Calculated properties

DFT-r2SCAN gives a neutral vacancy on the silver sublattice (VAg) in Na3AgIn2 intermetallic (Fd-3m) (supercell size: 24 atoms) (remark: doubtful: the average over energy may be far from the value at the Fermi level itself, and can even change the other way) an electronic density of states near the Fermi level (within about 0.4 eV) of 0.329 states/eV per atom.
DFT-PBEsol predicts that a neutral vacancy on the silicon sublattice (VSi) (next to 5 Si and 5 W) in Ge1 Si3 W2 (Amm2) (supercell size: 36 atoms) has an electronic density of states near the Fermi level (within about 0.4 eV) of 0.295 states/eV per atom.
DFT-r2SCAN gives Ba2Pd7Hg3O14 (barium palladium mercury oxide) (C2/m) an electronic density of states near the Fermi level (within about 0.4 eV) of 0.152 states/eV per atom.
DFT-PBEsol gives Nb6O3Si2C (C2) an electronic density of states near the Fermi level (within about 0.4 eV) of 0.459 states/eV per atom and a highest Γ-point phonon frequency of the simulation cell of 584.0 cm⁻¹.
PBE+D3(BJ) predicts that an arsenic atom occupying a selenium lattice site (AsSe) (site 1 of 2) in 4H(b)-tantalum diselenide (substitution level 1/24) has an electronic density of states near the Fermi level (within about 0.4 eV) of 0.527 states/eV per atom.
DFT-PBEsol gives a cadmium atom occupying a palladium lattice site (CdPd) in C15 CaPd2 (substitution level 1/16) an electronic density of states near the Fermi level (within about 0.4 eV) of 0.487 states/eV per atom.
DFT-PBEsol gives O substituting for N in Zr2N (P42/mnm) (1 in 8) an electronic density of states near the Fermi level (within about 0.4 eV) of 0.501 states/eV per atom.
DFT-r2SCAN gives a neutral vacancy on the aluminum sublattice (VAl) in AlCu intermetallic (R-3m) (supercell size: 32 atoms) an electronic density of states near the Fermi level (within about 0.4 eV) of 0.329 states/eV per atom.
vdW-DF2 predicts that NbWS3Se (C2/m) (remark: doubtful) has an electronic density of states near the Fermi level (within about 0.4 eV) of 0.475 states/eV per atom.
DFT (LDA) predicts that a gallium atom occupying a titanium lattice site (GaTi) in TiPtS4 (titanium platinum sulfide) (P-3m1) (substitution level 1/4) has an electronic density of states near the Fermi level (within about 0.4 eV) of 0.195 states/eV per atom.
DFT-PBE gives ScZn2 intermetallic (I41/amd) an electronic density of states near the Fermi level (within about 0.4 eV) of 0.645 states/eV per atom.
DFT-PBE gives TaNbCo4 (F-43m) an electronic density of states near the Fermi level (within about 0.4 eV) of 1.439 states/eV per atom, a spin polarization around the Fermi energy of -8.51 % and a largest atomic spin magnetic moment of 0.275 Bohr magnetons.